DFT results

distorted bare cubic TaN(100) surface, reaction C4H10O3P* + H2O → BuPO3H2 + OH* at a full inhibitor layer of butylphosphonic acid (bound by BuPO3H2 → PC4H10O3* + ½ H2; 5.2 per nm²), 1.54 nm² supercell, gas pressure 10 Pa
functional: transition-state theory on r²SCAN+rVV10
remark: this method missed its lab check on layers' densities and losses; the ideal slab's distortion is peculiar to this cell; the reference surface relaxed to a lower form
Arrhenius activation energy for reaction from the adsorbed state (250 °C): 0.25 eV
log10 of the frequency factor for reaction of the adsorbed molecule in s⁻¹ at 250 °C: 8.9
log10 of the first-order rate constant for reaction of the adsorbed species, in s⁻¹, at 250 °C: 6.5
log10 of the reactive sticking coefficient at 250 °C: -19.8